Simulation summary

- rutile SnO2 (P42/mnm), Na on Sn's site: DD-RSH-CAM (remark: a charge may not be stable; the host's gap may be too wide) transition level above valence band (-1/-2) 2.84 eV, transition level below conduction band (-1/-2) 1.30 eV, transition level above valence band (-2/-3) 3.06 eV, transition level below conduction band (-2/-3) 1.09 eV
- Ir(CH$_3$NC(CH$_3$)NCH$_2$) surface species on IrAl(110) whose outermost layer consists of Al and Ir atoms: rev-vdW-DF2 shortest bond from adsorbate Ir to surface Al 2.35 Å, shortest bond from adsorbate Ir to surface Ir 2.45 Å, shortest bond from adsorbate C to surface Ir 2.13 Å, shortest bond from adsorbate N to surface Al 2.00 Å, shortest bond from adsorbate N to surface Ir 2.39 Å, longest C-N bond length within the adsorbate 1.49 Å
- reaction Al(CH3CH(CH2)CH3)(Cp)* → Al(Cp)* + CH3CH(CH2)CH3* on Al-terminated θ-CuAl2(001): RPBE//rev-vdW-DF2 (remark: a bond is so stretched that an adsorbate may be little more than its pieces; the path may not begin at the reactant's pose) activation barrier from the adsorbed reactant 0.29 eV
- gas-phase dissociative electron attachment e⁻ + CF2=CFCH=CH2 → C2F3⁻ + C2H3, parent molecule: 1,1,2-trifluoro-1,3-butadiene: B2GP-PLYP-D3(BJ)//ωB97X-D3(BJ) (remark: not checked against measurements) thermochemical threshold energy at 0 K 3.03 eV
- melt-quenched amorphous InGaZnO$_4$ (quench rate 3 K/ps), Ga atom (bonded to 4 O; 2.90 Å from the defect) at an O vacancy holding one H (charge -1; as H on metal; the missing O was bonded to 2 In, 1 Ga and 1 Zn; nearest metals Zn at 1.7 Å, Ga at 1.7 Å, In at 2.0 Å, In at 2.3 Å and Zn at 3.2 Å): HSE06 on r²SCAN geometries (remark: such values missed their lab check; a learned potential made the glass; it may ionize in a larger cell; metals trap two of the electrons, and in HSE06 such forms are almost never as stable as charge +1) quadrupole coupling C_Q of ⁷¹Ga -19.3 MHz
- amorphous In-Ga-Zn oxide (In:Ga:Zn = 1:1:2), O vacancy (charge +1; the missing O was bonded to 2 Ga and 1 Zn; nearest metals Ga at 1.6 Å, Ga at 2.0 Å, Zn at 2.3 Å, Zn at 3.5 Å and Ga at 3.6 Å): LAK on r²SCAN geometries (remark: not checked against measurements; a learned potential made the glass; this form is never the stable one in HSE06) standard deviation of the whole ESR pattern from In, Ga and H hyperfine splittings 73.9 mT, standard deviation of the whole ESR pattern from In, Ga and H hyperfine splittings (without the nucleus that adds most) 7.6 mT, participation ratio of the spin (as a share of a cell of about 160 atoms) 0.047
- reaction 1/2 [RhCl(CO)2]2(g) + 3/2 H2O2(g) → Rh(s) + 2 CO2(g) + HCl(g) + H2O(g): ωB97M(2) with measured sublimation enthalpies (remark: the same calculation in ωB97M-V missed its lab check) reaction enthalpy at 298 K -5.21 eV
- a-WO$_3$ with 4.1 OH/nm² (W native oxide model), reaction [C2H3O2]* + HfCl4 → Cl* + [C2H3O2]HfCl3 at a full inhibitor layer of acetic acid (bound by AcOH + OH* → C2H3O2* + H2O; 3.4 per nm²), less one molecule per cell,, in-plane cell area 1.46 nm²: rev-vdW-DF2//r²SCAN+rVV10 (remark: not checked against measurements; in the adsorbed product the ligand only bridges to the surface; one patch of a glass that a learned potential made) reaction energy (from the separated reactants to the adsorbed products) -0.12 eV